First-principles data

r2SCAN gives K2AgPbF6 in P2_1/c, monoclinic a N(EF) of 0.18 per eV per atom.

r2SCAN gives CuSO4 (copper(II) sulfate) in P-42c, tetragonal a computed minimum direct band gap of 1.13 eV.

r2SCAN+rVV10 gives BaCdSbCl in P4/nmm, tetragonal a cell volume per atom of 29.8 A^3/atom.

r2SCAN predicts that Pd5Zn2Al in Pbam has a N(EF) of 0.25 per eV per atom.

r2SCAN shifted to the HSE06 gap predicts that RaScAtO6 in P312, trigonal has a computed absorption onset energy minus bandgap of 0.37 eV, an energy at which direct absorption first reaches 10 per micrometre of 3.64 eV, a direct contribution to the absorption coefficient at 589 nm of 0.00 per μm and a limiting efficiency of a 0.5-micrometre-thick solar cell based on the direct absorption spectrum of 5.9 %.

r2SCAN+U predicts that K3TlCu2F9 in C2, monoclinic has an average Bader volume of K of 19.2 Å3, an average Bader volume of Tl of 20.1 Å3, an average Bader volume of Cu of 8.9 Å3 and an average Bader volume of F of 14.6 Å3.

r2SCAN predicts that Rh5Ga4Ge in P4/mmm, tetragonal (remark: metallic, and in good metals electrons carry most of the heat) has a Pugh's ductility index (B/G) of 3.72, a P-wave velocity VP of 5.16 km/s, a vt of 2.30 km/s, an average acoustic velocity of 2.59 km/s, a TD of 323 K and a κL,min of 0.95 W/m-K.

r2SCAN+rVV10 shifted to the HSE06 gap predicts that C10H4O4Pb in P-1, triclinic has a refractive index extrapolated to infinite wavelength of 1.92, a high-frequency dielectric constant of 3.68, a real refractive index (589 nm) of 1.99, a double refraction at long wavelengths of 0.482, a birefringence at a wavelength of 589 nm of 0.550 and an Abbe number Vd of 17.

r2SCAN predicts that Sr2MgPd3Sn4 in P-4m2, tetragonal has an E_f of -0.67 eV atom⁻¹.

r2SCAN predicts that Ba4SrMg5 in P4/mmm, tetragonal has a hyperbolic bandwidth of 0.00 eV and an avg. Im ε_inter for λ from 800 to 2500 nm of 22.

r2SCAN predicts that TiRh6Zn5 in Cmmm, orthorhombic has a shear modulus of 83.2 GPa, an elastic modulus (E) of 219 GPa, a Poisson's ratio ν of 0.32, a volumetric mass density of 10.2 g/cm3, a bulk modulus of 200 GPa and an AU of 0.43.

r2SCAN+rVV10 gives C20H28CoN4O12 in P-1, triclinic a me* (DOS) of 6.4 m0, a CB effective density of states at 300 K of 4.1e+20 cm⁻³, an energy offset of the next same-spin conduction band of 0.14 eV, a spin splitting between the conduction band edges of 0.17 eV, a valence-band density-of-states effective mass of 14 m0 and a valence band effective density of states Nv at 300 K of 1.3e+21 cm⁻³.